DFT results

optB86b-vdW gives monolayer boron phosphide on a polar monolayer of α-In2Se3-type Ga2Se3 (2×2 on √3×√3 cells, rotated by 30°, the polar layer strained to fit, the polar layer's dipole away from boron phosphide, which lies on its sixfold side) (remark: not checked against measurements) an out-of-plane electrostatic potential difference Δφ, vacuum above minus below of -0.907 V.